Simulation summary

hybrid DFT (HSE06) predicts that a substitutional niobium impurity at the hafnium site in monoclinic hafnium oxide (#14) (net spin 1 μB at charge 0 and 2 μB at charge -1) (remark: the host also self-traps holes; such energies were too low in their lab check) has a vertical emission energy if radiative (hole capture at charge -1) of 3.61 eV and a vertical photoionization energy (hole release from charge 0) of 5.43 eV.